Relaxed structures from a DFT study of N substituting for O at the (100) twin boundary in monoclinic HfO2

They can include metastable forms and reference structures, such as a clean host or a free molecule. Learned potentials proposed many of the starting structures, and made any amorphous part.

A periodic cell (Hf96NO191, charge -1), relaxed in r2SCAN:
288
Lattice="10.3634 5.2949 0 0 10.5898 0 0 0 30.2967" pbc="T T T"
O 1.309 1.303 0.266
O 1.278 3.951 0.266
O 6.46 3.951 0.266
O 1.308 6.598 0.266
O 6.491 6.599 0.266
O 1.278 9.246 0.266
O 6.46 9.246 0.266
O 6.491 11.893 0.266
Hf 2.803 2.655 1.137
Hf 4.966 5.303 1.138
Hf 10.148 5.302 1.137
Hf 2.801 7.95 1.139
Hf 7.984 7.951 1.138
Hf 4.967 10.597 1.139
Hf 10.148 10.597 1.138
Hf 7.983 13.245 1.138
O 3.46 4.374 2.181
O 4.308 7.022 2.182
O 9.489 7.021 2.182
O 3.461 9.668 2.182
O 8.644 9.668 2.184
O 4.309 12.316 2.181
O 9.488 12.315 2.184
O 8.643 14.963 2.183
O 1.719 2.612 2.869
O 0.867 5.26 2.872
O 6.049 5.26 2.872
O 1.718 7.906 2.873
O 6.902 7.908 2.872
O 0.868 10.555 2.871
O 6.052 10.554 2.872
O 6.9 13.202 2.872
Hf 0.214 1.717 3.929
Hf 2.372 4.363 3.93
Hf 7.553 4.362 3.93
Hf 0.211 7.008 3.933
Hf 5.396 7.013 3.93
Hf 2.373 9.659 3.93
Hf 7.558 9.659 3.934
Hf 5.395 12.304 3.931
O 3.922 3.003 4.778
O 9.028 5.648 4.783
O 3.847 5.65 4.783
O 3.921 8.296 4.786
O 9.103 8.293 4.787
O 3.845 10.945 4.778
O 9.03 10.943 4.79
O 9.101 13.59 4.786
O 1.25 3.142 5.3
O 1.337 5.79 5.308
O 6.518 5.79 5.305
O 1.25 8.435 5.307
O 6.433 8.437 5.305
O 1.334 11.083 5.305
O 6.518 11.084 5.307
O 6.432 13.732 5.307
Hf 2.806 1.783 6.188
Hf 4.959 4.429 6.187
Hf 2.808 7.077 6.185
Hf 7.987 7.077 6.186
Hf 4.963 9.728 6.196
Hf 10.153 9.721 6.204
Hf 7.986 12.369 6.195
Hf 10.143 15.018 6.185
O 3.43 3.554 7.196
O 4.331 6.196 7.209
O 9.498 6.183 7.215
O 3.436 8.839 7.211
O 8.62 8.836 7.214
O 4.328 11.485 7.201
O 9.506 11.483 7.221
O 8.63 14.128 7.214
O 1.71 1.763 7.907
O 0.849 4.405 7.933
O 6.042 4.42 7.921
O 1.734 7.058 7.926
O 6.913 7.061 7.925
O 0.856 9.706 7.921
O 6.029 9.692 7.925
O 6.904 12.366 7.926
Hf 0.217 0.878 8.971
Hf 2.43 3.481 9.005
Hf 0.233 6.149 8.968
Hf 5.396 6.175 8.972
Hf 2.371 8.82 8.973
Hf 7.539 8.825 8.967
Hf 5.365 11.501 8.999
Hf 7.554 14.112 8.969
N 3.93 2.184 9.846
O 9.031 4.805 9.835
O 3.849 4.861 9.827
O 3.925 7.466 9.835
O 9.089 7.452 9.829
O 3.851 10.079 9.837
O 9.025 10.102 9.835
O 9.127 12.749 9.83
O 6.516 4.951 10.346
O 1.338 10.239 10.343
O 1.218 2.286 10.363
O 1.342 4.933 10.371
O 1.266 7.589 10.359
O 6.434 7.595 10.358
O 6.511 10.245 10.366
O 6.5 12.899 10.375
Hf 4.943 3.558 11.184
Hf 2.812 6.232 11.222
Hf 7.987 6.228 11.217
Hf 4.961 8.883 11.223
Hf 10.142 8.876 11.219
Hf 7.992 11.529 11.214
Hf 2.838 11.557 11.192
Hf 10.153 14.172 11.217
O 3.479 2.685 12.334
O 4.297 5.32 12.278
O 9.487 5.326 12.272
O 3.467 7.972 12.281
O 8.64 7.975 12.275
O 4.308 10.616 12.284
O 9.495 10.626 12.275
O 8.66 13.269 12.28
O 1.697 0.946 12.97
O 0.868 3.578 12.967
O 6.059 3.562 12.966
O 1.711 6.225 12.967
O 6.893 6.22 12.959
O 0.884 8.874 12.959
O 6.058 8.867 12.969
O 6.905 11.509 12.966
Hf 2.369 2.634 14.013
Hf 0.212 5.288 14.009
Hf 5.391 5.271 13.996
Hf 2.378 7.935 14.012
Hf 7.556 7.933 14.011
Hf 0.222 10.588 14.004
Hf 5.393 10.585 14.007
Hf 7.555 13.232 14.004
O 3.872 3.992 14.898
O 3.9 6.637 14.884
O 9.084 6.638 14.882
O 3.872 9.283 14.886
O 9.048 9.284 14.883
O 3.898 11.928 14.895
O 9.084 11.93 14.887
O 9.052 14.579 14.884
O 1.307 1.339 15.442
O 1.274 3.994 15.428
O 6.463 3.989 15.426
O 1.311 6.641 15.425
O 6.492 6.637 15.419
O 1.28 9.286 15.42
O 6.46 9.286 15.425
O 6.491 11.934 15.422
Hf 4.967 2.64 16.275
Hf 2.804 5.287 16.274
Hf 7.984 5.286 16.27
Hf 4.968 7.932 16.271
Hf 10.148 7.935 16.275
Hf 2.804 10.582 16.276
Hf 7.984 10.584 16.272
Hf 10.148 13.231 16.271
O 3.468 3.572 17.345
O 4.302 6.22 17.34
O 9.479 6.222 17.342
O 3.469 8.865 17.341
O 8.65 8.87 17.34
O 4.301 11.515 17.346
O 9.482 11.517 17.341
O 8.652 14.164 17.34
O 0.862 2.685 18.031
O 1.724 5.331 18.03
O 6.905 5.33 18.027
O 0.864 7.979 18.027
O 6.048 7.977 18.027
O 1.724 10.625 18.031
O 6.905 10.626 18.028
O 6.047 13.273 18.029
Hf 0.215 0.933 19.066
Hf 2.371 3.58 19.068
Hf 0.216 6.228 19.066
Hf 5.399 6.227 19.066
Hf 2.372 8.874 19.067
Hf 7.553 8.876 19.066
Hf 5.398 11.523 19.068
Hf 7.554 14.171 19.066
O 3.844 2.295 19.946
O 3.926 4.943 19.945
O 9.107 4.944 19.945
O 3.844 7.59 19.945
O 9.025 7.591 19.945
O 3.926 10.237 19.946
O 9.108 10.238 19.944
O 9.025 12.886 19.945
O 1.331 2.153 20.466
O 1.256 4.802 20.466
O 6.438 4.801 20.464
O 1.332 7.449 20.464
O 6.513 7.449 20.464
O 1.256 10.096 20.466
O 6.438 10.096 20.465
O 6.514 12.744 20.466
Hf 4.963 3.516 21.327
Hf 2.806 6.164 21.326
Hf 7.988 6.164 21.326
Hf 4.963 8.811 21.326
Hf 10.145 8.812 21.326
Hf 2.806 11.458 21.327
Hf 7.988 11.459 21.326
Hf 10.145 14.107 21.326
O 3.454 4.411 22.374
O 8.636 4.411 22.374
O 4.315 7.058 22.374
O 9.497 7.059 22.374
O 3.454 9.706 22.374
O 8.636 9.706 22.374
O 4.315 12.353 22.374
O 9.497 12.353 22.374
O 1.727 0.883 23.076
O 0.861 3.53 23.076
O 6.043 3.53 23.076
O 1.727 6.178 23.076
O 6.908 6.178 23.076
O 0.861 8.825 23.076
O 6.043 8.825 23.076
O 6.909 11.473 23.076
Hf 0.216 1.777 24.115
Hf 2.372 4.424 24.115
Hf 7.554 4.424 24.115
Hf 0.216 7.072 24.115
Hf 5.397 7.072 24.115
Hf 2.372 9.719 24.115
Hf 7.553 9.719 24.115
Hf 5.398 12.366 24.115
O 3.845 3.139 24.985
O 3.924 5.787 24.985
O 9.105 5.787 24.985
O 3.845 8.434 24.986
O 9.027 8.434 24.985
O 3.924 11.081 24.986
O 9.106 11.081 24.985
O 9.027 13.729 24.985
O 1.333 2.997 25.505
O 1.254 5.645 25.505
O 6.436 5.645 25.505
O 1.333 8.292 25.505
O 6.515 8.292 25.505
O 1.254 10.94 25.505
O 6.436 10.94 25.505
O 6.515 13.587 25.505
Hf 2.806 1.713 26.375
Hf 4.963 4.36 26.375
Hf 2.806 7.008 26.375
Hf 7.988 7.008 26.375
Hf 4.963 9.655 26.375
Hf 10.145 9.655 26.375
Hf 7.988 12.303 26.375
Hf 10.145 14.95 26.375
O 4.313 2.61 27.421
O 3.456 5.257 27.421
O 8.638 5.257 27.421
O 4.312 7.905 27.421
O 9.494 7.905 27.421
O 3.456 10.552 27.421
O 8.638 10.552 27.421
O 9.494 13.2 27.421
O 1.712 1.721 28.108
O 0.876 4.369 28.108
O 6.057 4.369 28.108
O 1.712 7.016 28.108
O 6.893 7.016 28.108
O 0.876 9.664 28.108
O 6.057 9.664 28.108
O 6.894 12.311 28.108
Hf 0.211 2.654 29.168
Hf 2.376 5.301 29.168
Hf 7.558 5.301 29.168
Hf 0.211 7.948 29.168
Hf 5.393 7.949 29.168
Hf 2.376 10.596 29.168
Hf 7.558 10.596 29.168
Hf 5.393 13.243 29.168
O 3.87 3.949 30.023
O 3.899 6.597 30.025
O 9.081 6.597 30.024
O 3.869 9.244 30.025
O 9.051 9.245 30.025
O 3.9 11.891 30.024
O 9.081 11.892 30.025
O 9.051 14.539 30.024

A periodic cell (Hf96NO191, charge -1), relaxed in r2SCAN:
288
Lattice="10.3634 5.2949 0 0 10.5898 0 0 0 30.2967" pbc="T T T"
O 1.31 1.303 0.268
O 1.279 3.951 0.268
O 6.461 3.951 0.268
O 1.31 6.598 0.268
O 6.492 6.598 0.268
O 1.279 9.245 0.268
O 6.461 9.245 0.267
O 6.492 11.893 0.268
Hf 2.804 2.654 1.137
Hf 4.968 5.302 1.137
Hf 10.149 5.302 1.136
Hf 2.804 7.949 1.137
Hf 7.985 7.95 1.137
Hf 4.968 10.597 1.137
Hf 10.15 10.597 1.137
Hf 7.985 13.244 1.137
O 3.464 4.372 2.183
O 4.308 7.019 2.184
O 9.489 7.019 2.184
O 3.464 9.666 2.184
O 8.647 9.666 2.185
O 4.308 12.314 2.183
O 9.489 12.314 2.186
O 8.646 14.961 2.184
O 1.721 2.612 2.871
O 0.87 5.26 2.873
O 6.051 5.259 2.872
O 1.72 7.906 2.872
O 6.902 7.907 2.872
O 0.869 10.554 2.871
O 6.052 10.553 2.871
O 6.902 13.201 2.872
Hf 0.216 1.715 3.929
Hf 2.375 4.363 3.93
Hf 7.555 4.361 3.93
Hf 0.216 7.009 3.931
Hf 5.398 7.009 3.93
Hf 2.373 9.657 3.929
Hf 7.557 9.656 3.931
Hf 5.398 12.303 3.929
O 3.924 2.999 4.782
O 3.848 5.648 4.785
O 9.031 5.646 4.786
O 3.922 8.293 4.788
O 9.104 8.293 4.788
O 3.849 10.94 4.78
O 9.033 10.94 4.789
O 9.105 13.588 4.787
O 1.252 3.141 5.304
O 1.338 5.789 5.31
O 6.519 5.787 5.307
O 1.253 8.435 5.307
O 6.436 8.435 5.306
O 1.336 11.083 5.305
O 6.521 11.082 5.305
O 6.435 13.729 5.307
Hf 2.808 1.78 6.188
Hf 4.96 4.426 6.187
Hf 2.809 7.075 6.193
Hf 7.992 7.072 6.189
Hf 4.963 9.72 6.186
Hf 10.148 9.72 6.192
Hf 7.991 12.369 6.19
Hf 10.145 15.016 6.19
O 3.439 3.542 7.207
O 4.324 6.183 7.215
O 9.5 6.177 7.219
O 3.45 8.831 7.22
O 8.635 8.827 7.22
O 4.33 11.477 7.202
O 9.506 11.476 7.22
O 8.633 14.124 7.22
O 1.72 1.766 7.911
O 0.867 4.415 7.925
O 6.043 4.409 7.918
O 1.727 7.064 7.927
O 6.905 7.063 7.919
O 0.873 9.709 7.915
O 6.051 9.705 7.916
O 6.911 12.356 7.921
Hf 0.224 0.865 8.979
Hf 2.381 3.51 8.984
Hf 0.223 6.163 8.975
Hf 5.401 6.163 8.978
Hf 2.377 8.823 8.986
Hf 7.552 8.812 8.975
Hf 5.397 11.461 8.97
Hf 7.55 14.111 8.979
O 3.928 2.155 9.747
O 3.847 4.818 9.822
O 9.041 4.798 9.831
O 9.096 7.447 9.831
O 3.922 7.453 9.834
O 3.864 10.097 9.827
O 9.027 10.101 9.83
O 9.109 12.747 9.833
O 1.23 2.29 10.336
O 6.549 4.965 10.325
O 1.33 10.229 10.348
O 1.332 4.938 10.36
O 1.258 7.583 10.36
O 6.433 7.593 10.354
O 6.519 10.233 10.357
O 6.438 12.879 10.354
Hf 4.93 3.569 11.241
Hf 2.817 6.216 11.23
Hf 7.992 6.226 11.224
Hf 4.955 8.872 11.226
Hf 10.141 8.875 11.226
Hf 7.985 11.529 11.222
Hf 10.155 14.173 11.225
Hf 2.838 11.575 11.262
N 3.443 2.711 12.246
O 9.501 5.335 12.272
O 4.371 5.396 12.252
O 3.437 7.984 12.267
O 8.619 7.994 12.262
O 4.318 10.593 12.28
O 9.499 10.64 12.266
O 8.637 13.276 12.269
O 1.71 0.886 12.979
O 0.811 3.551 12.987
O 6.087 3.599 12.966
O 1.735 6.191 12.975
O 6.921 6.221 12.974
O 0.854 8.844 12.978
O 6.047 8.856 12.972
O 6.895 11.514 12.965
Hf 2.403 2.641 13.953
Hf 0.209 5.284 14.015
Hf 5.402 5.291 14.01
Hf 2.374 7.934 14.014
Hf 7.557 7.939 14.013
Hf 0.211 10.583 14.026
Hf 5.388 10.584 14.014
Hf 7.555 13.236 14.011
O 3.885 4.006 14.901
O 3.898 6.645 14.885
O 9.079 6.641 14.883
O 3.863 9.287 14.884
O 9.041 9.29 14.883
O 3.899 11.929 14.899
O 9.082 11.933 14.886
O 9.049 14.58 14.889
O 1.292 1.322 15.446
O 1.27 4.011 15.433
O 6.467 3.992 15.433
O 1.308 6.645 15.423
O 6.488 6.643 15.424
O 1.278 9.28 15.427
O 6.454 9.292 15.426
O 6.49 11.939 15.423
Hf 4.962 2.646 16.274
Hf 2.799 5.286 16.27
Hf 7.983 5.292 16.278
Hf 4.96 7.939 16.276
Hf 10.164 7.937 16.264
Hf 2.794 10.593 16.274
Hf 7.983 10.584 16.275
Hf 10.147 13.231 16.275
O 3.466 3.576 17.347
O 4.299 6.225 17.342
O 9.479 6.225 17.344
O 3.465 8.871 17.342
O 8.651 8.87 17.337
O 4.296 11.52 17.348
O 9.481 11.518 17.342
O 8.651 14.167 17.344
O 0.862 2.688 18.032
O 1.725 5.335 18.033
O 6.904 5.334 18.031
O 0.862 7.981 18.031
O 6.044 7.981 18.029
O 1.723 10.629 18.036
O 6.904 10.629 18.029
O 6.045 13.276 18.031
Hf 0.213 0.937 19.066
Hf 2.37 3.583 19.068
Hf 0.216 6.23 19.067
Hf 5.394 6.231 19.066
Hf 2.371 8.878 19.067
Hf 7.555 8.877 19.062
Hf 5.396 11.526 19.066
Hf 7.552 14.172 19.068
O 3.842 2.298 19.948
O 3.925 4.946 19.948
O 9.106 4.946 19.947
O 3.843 7.593 19.947
O 9.023 7.593 19.947
O 3.925 10.24 19.948
O 9.107 10.24 19.945
O 9.024 12.888 19.947
O 1.33 2.156 20.468
O 1.255 4.804 20.469
O 6.437 4.803 20.467
O 1.33 7.451 20.467
O 6.512 7.451 20.465
O 1.255 10.098 20.469
O 6.439 10.098 20.465
O 6.512 12.746 20.468
Hf 4.962 3.519 21.327
Hf 2.806 6.167 21.327
Hf 7.986 6.166 21.326
Hf 4.964 8.814 21.326
Hf 10.144 8.813 21.327
Hf 2.805 11.461 21.326
Hf 7.987 11.46 21.326
Hf 10.144 14.109 21.326
O 3.454 4.413 22.376
O 8.635 4.413 22.375
O 4.315 7.061 22.375
O 9.496 7.06 22.376
O 3.454 9.708 22.376
O 8.635 9.708 22.375
O 4.314 12.355 22.376
O 9.496 12.355 22.375
O 1.727 0.885 23.078
O 0.86 3.532 23.078
O 6.041 3.532 23.078
O 1.727 6.18 23.078
O 6.908 6.179 23.078
O 0.859 8.827 23.078
O 6.042 8.827 23.078
O 6.909 11.474 23.078
Hf 0.215 1.778 24.114
Hf 2.372 4.426 24.115
Hf 7.553 4.426 24.115
Hf 0.215 7.073 24.114
Hf 5.397 7.073 24.114
Hf 2.372 9.72 24.114
Hf 7.553 9.721 24.115
Hf 5.397 12.368 24.114
O 3.845 3.14 24.987
O 3.924 5.788 24.987
O 9.106 5.788 24.987
O 3.845 8.435 24.987
O 9.026 8.435 24.987
O 3.925 11.082 24.987
O 9.106 11.082 24.987
O 9.026 13.73 24.987
O 1.333 2.998 25.508
O 1.254 5.646 25.508
O 6.436 5.646 25.507
O 1.333 8.293 25.507
O 6.514 8.293 25.507
O 1.255 10.941 25.507
O 6.436 10.941 25.507
O 6.514 13.588 25.507
Hf 2.806 1.714 26.374
Hf 4.964 4.361 26.374
Hf 2.806 7.009 26.374
Hf 7.988 7.009 26.374
Hf 4.964 9.656 26.374
Hf 10.145 9.656 26.374
Hf 7.988 12.304 26.374
Hf 10.145 14.951 26.374
O 4.313 2.611 27.422
O 3.457 5.258 27.422
O 8.639 5.258 27.422
O 4.312 7.906 27.422
O 9.494 7.906 27.422
O 3.457 10.553 27.422
O 8.639 10.553 27.422
O 9.494 13.201 27.422
O 1.713 1.722 28.11
O 0.875 4.37 28.11
O 6.057 4.37 28.11
O 1.713 7.017 28.11
O 6.895 7.017 28.11
O 0.875 9.665 28.11
O 6.057 9.665 28.11
O 6.895 12.312 28.11
Hf 0.212 2.654 29.167
Hf 2.377 5.301 29.167
Hf 7.559 5.301 29.167
Hf 0.212 7.949 29.167
Hf 5.394 7.949 29.167
Hf 2.377 10.596 29.167
Hf 7.559 10.596 29.167
Hf 5.394 13.244 29.167
O 3.87 3.95 30.025
O 3.901 6.597 30.026
O 9.082 6.598 30.025
O 3.87 9.245 30.025
O 9.052 9.245 30.026
O 3.901 11.892 30.025
O 9.082 11.892 30.026
O 9.052 14.54 30.026

A periodic cell (Hf96NO191, charge -1), relaxed in r2SCAN:
288
Lattice="10.3634 5.2949 0 0 10.5898 0 0 0 30.2967" pbc="T T T"
O 1.31 1.302 0.268
O 1.28 3.95 0.268
O 6.461 3.95 0.268
O 1.31 6.597 0.268
O 6.492 6.597 0.268
O 1.28 9.245 0.268
O 6.461 9.245 0.268
O 6.492 11.892 0.268
Hf 2.803 2.654 1.134
Hf 4.968 5.301 1.134
Hf 10.149 5.301 1.134
Hf 2.803 7.949 1.135
Hf 7.985 7.949 1.134
Hf 4.968 10.596 1.134
Hf 10.149 10.596 1.134
Hf 7.985 13.244 1.135
O 3.464 4.37 2.184
O 4.306 7.018 2.185
O 9.488 7.018 2.184
O 3.465 9.665 2.185
O 8.646 9.665 2.184
O 4.306 12.313 2.185
O 9.488 12.313 2.184
O 8.645 14.961 2.185
O 1.72 2.61 2.871
O 0.868 5.258 2.872
O 6.049 5.258 2.873
O 1.721 7.905 2.873
O 6.902 7.905 2.872
O 0.868 10.553 2.872
O 6.05 10.553 2.873
O 6.902 13.2 2.873
Hf 0.215 1.713 3.927
Hf 2.373 4.361 3.926
Hf 7.554 4.361 3.928
Hf 0.214 7.009 3.928
Hf 5.396 7.008 3.928
Hf 2.374 9.655 3.928
Hf 7.555 9.655 3.927
Hf 5.397 12.302 3.928
O 3.923 2.998 4.785
O 3.847 5.645 4.787
O 9.028 5.646 4.786
O 3.922 8.292 4.789
O 9.104 8.293 4.786
O 3.849 10.939 4.788
O 9.028 10.941 4.783
O 9.104 13.588 4.787
O 1.253 3.139 5.304
O 1.335 5.787 5.306
O 6.516 5.787 5.308
O 1.252 8.435 5.308
O 6.434 8.434 5.307
O 1.335 11.081 5.306
O 6.517 11.081 5.308
O 6.434 13.729 5.307
Hf 2.807 1.778 6.185
Hf 4.96 4.425 6.186
Hf 2.804 7.072 6.189
Hf 7.988 7.073 6.19
Hf 4.964 9.718 6.191
Hf 10.143 9.72 6.185
Hf 7.988 12.368 6.186
Hf 10.144 15.017 6.188
O 3.449 3.531 7.215
O 4.318 6.179 7.218
O 9.503 6.181 7.216
O 3.449 8.827 7.22
O 8.629 8.829 7.215
O 4.321 11.473 7.217
O 9.504 11.479 7.21
O 8.628 14.125 7.217
O 1.72 1.765 7.911
O 0.863 4.412 7.915
O 6.044 4.412 7.921
O 1.721 7.06 7.921
O 6.904 7.059 7.92
O 0.863 9.708 7.921
O 6.048 9.705 7.924
O 6.907 12.355 7.922
Hf 0.214 0.875 8.978
Hf 2.367 3.515 8.974
Hf 0.205 6.16 8.976
Hf 5.397 6.165 8.973
Hf 2.367 8.81 8.974
Hf 7.568 8.815 8.984
Hf 5.398 11.458 8.972
Hf 7.554 14.111 8.975
O 3.926 2.155 9.819
O 3.848 4.799 9.833
O 9.029 4.804 9.832
O 3.917 7.447 9.831
O 9.097 7.44 9.822
O 3.845 10.096 9.83
O 9.015 10.126 9.809
O 9.102 12.758 9.83
O 1.262 2.284 10.338
O 1.337 4.949 10.337
O 6.428 7.589 10.349
O 6.433 12.888 10.35
O 6.518 4.946 10.35
O 1.246 7.592 10.352
O 1.333 10.233 10.353
O 6.512 10.236 10.357
Hf 4.959 3.576 11.231
Hf 2.802 6.228 11.23
Hf 7.987 6.236 11.227
Hf 4.963 8.874 11.23
Hf 2.814 11.519 11.232
Hf 7.985 11.527 11.22
Hf 10.143 14.175 11.23
Hf 10.171 8.879 11.281
O 8.581 7.998 12.248
O 3.489 2.655 12.269
O 4.31 5.331 12.272
O 9.514 5.359 12.261
O 3.449 7.99 12.264
O 4.339 10.626 12.258
O 9.486 10.659 12.258
O 8.621 13.295 12.262
N 0.869 3.545 12.985
O 6.052 3.573 12.966
O 6.899 6.21 12.968
O 1.713 6.259 12.951
O 0.853 8.864 12.97
O 6.037 8.854 12.973
O 1.774 11.446 12.984
O 6.9 11.514 12.966
Hf 2.344 2.657 14.001
Hf 0.244 5.231 13.977
Hf 5.393 5.286 14.02
Hf 2.367 7.942 14.016
Hf 7.556 7.942 14.014
Hf 0.222 10.601 14.013
Hf 5.393 10.59 14.02
Hf 7.564 13.232 14.021
O 3.867 3.998 14.89
O 3.906 6.644 14.877
O 9.081 6.648 14.88
O 3.868 9.285 14.88
O 9.027 9.297 14.889
O 3.926 11.913 14.902
O 9.066 11.954 14.902
O 9.054 14.595 14.877
O 1.308 1.344 15.429
O 6.462 3.994 15.423
O 1.327 6.649 15.425
O 6.493 6.642 15.424
O 1.278 9.294 15.421
O 6.454 9.295 15.425
O 6.492 11.939 15.425
O 1.276 4.005 15.513
Hf 4.96 2.64 16.273
Hf 2.8 5.294 16.277
Hf 7.992 5.294 16.273
Hf 4.967 7.939 16.273
Hf 10.155 7.95 16.268
Hf 2.808 10.59 16.268
Hf 7.992 10.596 16.27
Hf 10.152 13.226 16.265
O 4.308 6.228 17.34
O 9.486 6.225 17.339
O 3.472 8.874 17.338
O 8.656 8.875 17.343
O 9.491 11.517 17.346
O 8.654 14.166 17.335
O 3.479 3.581 17.352
O 4.294 11.524 17.355
O 0.863 2.689 18.038
O 1.743 5.347 18.05
O 6.91 5.335 18.028
O 0.866 7.983 18.029
O 6.05 7.983 18.028
O 1.726 10.63 18.028
O 6.908 10.631 18.03
O 6.052 13.274 18.027
Hf 0.219 0.938 19.062
Hf 2.375 3.585 19.067
Hf 0.222 6.233 19.068
Hf 5.401 6.232 19.064
Hf 2.372 8.88 19.062
Hf 7.558 8.881 19.062
Hf 5.402 11.527 19.067
Hf 7.557 14.173 19.061
O 9.111 4.947 19.945
O 3.845 7.595 19.945
O 9.026 7.594 19.947
O 3.93 10.241 19.948
O 9.112 10.242 19.948
O 9.027 12.89 19.947
O 3.846 2.3 19.951
O 3.933 4.948 19.951
O 1.333 2.156 20.471
O 1.26 4.804 20.474
O 6.444 4.804 20.464
O 1.334 7.454 20.469
O 6.514 7.452 20.466
O 1.26 10.1 20.466
O 6.442 10.1 20.468
O 6.516 12.748 20.468
Hf 4.967 3.521 21.325
Hf 2.809 6.168 21.324
Hf 7.99 6.167 21.323
Hf 4.965 8.815 21.323
Hf 10.148 8.814 21.325
Hf 2.809 11.462 21.325
Hf 7.991 11.462 21.325
Hf 10.148 14.111 21.324
O 3.458 4.415 22.377
O 8.639 4.415 22.375
O 4.317 7.062 22.375
O 9.498 7.061 22.376
O 3.457 9.709 22.376
O 8.639 9.709 22.377
O 4.318 12.357 22.377
O 9.499 12.357 22.375
O 1.731 0.886 23.079
O 0.861 3.533 23.08
O 6.044 3.533 23.079
O 1.731 6.182 23.079
O 6.911 6.181 23.077
O 0.861 8.829 23.078
O 6.044 8.828 23.078
O 6.913 11.476 23.079
Hf 0.218 1.779 24.113
Hf 2.374 4.426 24.113
Hf 7.556 4.427 24.113
Hf 0.218 7.074 24.113
Hf 5.4 7.074 24.112
Hf 2.374 9.721 24.113
Hf 7.556 9.721 24.113
Hf 5.4 12.369 24.113
O 3.846 3.141 24.988
O 3.927 5.788 24.988
O 9.109 5.788 24.988
O 3.846 8.436 24.988
O 9.028 8.436 24.988
O 3.927 11.083 24.988
O 9.109 11.084 24.988
O 9.028 13.731 24.988
O 1.334 2.999 25.509
O 1.257 5.646 25.508
O 6.439 5.647 25.507
O 1.334 8.294 25.508
O 6.516 8.294 25.508
O 1.257 10.941 25.508
O 6.439 10.941 25.508
O 6.516 13.589 25.508
Hf 2.808 1.714 26.372
Hf 4.965 4.362 26.372
Hf 2.808 7.009 26.372
Hf 7.989 7.009 26.372
Hf 4.965 9.657 26.372
Hf 10.147 9.657 26.372
Hf 7.989 12.304 26.372
Hf 10.147 14.952 26.372
O 4.314 2.611 27.422
O 3.459 5.258 27.422
O 8.64 5.258 27.422
O 4.313 7.906 27.423
O 9.495 7.906 27.422
O 3.459 10.553 27.423
O 8.641 10.553 27.422
O 9.495 13.201 27.422
O 1.715 1.723 28.11
O 0.875 4.37 28.11
O 6.057 4.37 28.11
O 1.715 7.018 28.11
O 6.897 7.018 28.11
O 0.875 9.665 28.111
O 6.057 9.665 28.11
O 6.897 12.313 28.11
Hf 0.213 2.654 29.165
Hf 2.377 5.301 29.165
Hf 7.559 5.301 29.165
Hf 0.213 7.948 29.165
Hf 5.394 7.949 29.165
Hf 2.377 10.596 29.165
Hf 7.559 10.596 29.165
Hf 5.394 13.243 29.165
O 3.871 3.95 30.026
O 3.901 6.597 30.026
O 9.083 6.597 30.026
O 3.871 9.245 30.027
O 9.052 9.244 30.026
O 3.901 11.892 30.026
O 9.082 11.892 30.026
O 9.052 14.539 30.027
